First-principles data

Calculations on a sheet of lead monoxide with HSE06@PBE yield an E_vac − E_CBM of 1.86 eV.

With DFT (r2SCAN), we obtain for TlSe-type InGaSe2 (biaxial ε∥ = -0.75%, (110) plane) a strain energy per atom of 0.697 meV/atom and an avg. in-plane stress (+ = tension) of -0.519 GPa.